r2SCAN+D3(BJ) predicts that rubidium bisulfide [Cmcm, #63] has a static dielectric constant ε0 of 6.

HISS+SOC predicts that YHf₂ [R3̄m, #166] has a DOS within ~0.2 eV of EF of 0.594 states/eV per atom and a mean magnitude of the group velocity on the Fermi surface of 4.072 10⁵ m/s.

MS0 gives Pt₃TeSSe₄ [P3m1, #156] ((0001)-plane biaxial strain: +2%) a DOS within ~0.2 eV of EF of 0.288 states/eV per atom.

LDA gives MoRu₄Co [R3, #146] ((0001)-plane biaxial strain: -0.8%) a DOS within ~0.2 eV of EF of 1.212 states/eV per atom.